Calculations on TiSnS<sub>3</sub>Se in C2/m with PET-OMAD-S (machine-learned potential) yield a compression modulus of 40 GPa.

Calculations on Cs<sub>2</sub>Ca<sub>2</sub>AsBi in P4mm with PBEsol yield a compression modulus of 18 GPa.

Calculations on Ir<sub>5</sub>Co<sub>3</sub> in P4/mmm with SevenNet-l3i5 (machine-learned potential) yield a compression modulus of 272 GPa.

Calculations on ScSi<sub>2</sub>NbO<sub>8</sub> in I-4m2 with PET-OMat-S (machine-learned potential) yield a compression modulus of 207 GPa.

With r²SCAN, we obtain for YAl2S3 in P-3m1 a compression modulus of 84 GPa.

With PBEsol, we obtain for Zr<sub>8</sub>Sn<sub>3</sub>Ge in P422 a compression modulus of 114 GPa.

Calculations on SrAg<sub>2</sub>Sn<sub>3</sub> in P6/mmm with HSEsol yield a compression modulus of 59 GPa.

Calculations on SrHgAsI in R-3m with optB88-vdW yield a compression modulus of 25 GPa.

With rVV10, we obtain for Al<sub>3</sub>VO<sub>4</sub>Cl<sub>4</sub> in Fmm2 a compression modulus of 51 GPa.

With PET-OMat-S (machine-learned potential), we obtain for GePb<sub>2</sub>Te<sub>3</sub> in P-3m1 a compression modulus of 41 GPa.

Calculations on GdAgGa<sub>2</sub>Al in I-4m2 with HSE06 yield a compression modulus of 85 GPa.

Calculations on Y3Sc2InN6 in C2/m with MACE-MPA-0 (machine-learned potential) yield a compression modulus of 169 GPa.

With MACE-MPA-0 (machine-learned potential), we obtain for CaAg<sub>2</sub>GaGe in I4mm a compression modulus of 55 GPa.

Calculations on CsMgSb in P4/nmm with PET-OMAD-S (machine-learned potential) yield a compression modulus of 19 GPa.

Calculations on Ti4ZrN4 in I4/m with SevenNet-l3i5 (machine-learned potential) yield a compression modulus of 238 GPa.

With PBEsol, we obtain for ZnAl<sub>2</sub>SnN<sub>4</sub> in I-4 a compression modulus of 175 GPa.

With HSE06, we obtain for Cd<sub>2</sub>Si<sub>2</sub>P<sub>3</sub>As in C2 a compression modulus of 79 GPa.

With PBEsol, we obtain for Ni<sub>2</sub>CuSn in P6<sub>3</sub>/mmc a compression modulus of 152 GPa.

Calculations on Na<sub>2</sub>InYIBr<sub>5</sub> in P1 with PBEsol yield a compression modulus of 16 GPa.

Calculations on CaIn2PbI3Br3 in P1 with PET-OMat-S (machine-learned potential) yield a compression modulus of 14 GPa.

Calculations on Hf<sub>2</sub>MoAg in Fm-3m with PET-OMAD-S (machine-learned potential) yield a compression modulus of 150 GPa.

Calculations on Ta<sub>3</sub>NbW<sub>2</sub>C<sub>3</sub> in P3m1 with PBEsol yield a compression modulus of 285 GPa.

With rigid-ion Morse (force field), we obtain for MgAl<sub>2</sub>SnO<sub>6</sub> in R3 a compression modulus of 198 GPa.

Calculations on InGa<sub>2</sub>AlSb<sub>4</sub> in I-4 with PET-OMat-S (machine-learned potential) yield a compression modulus of 44 GPa.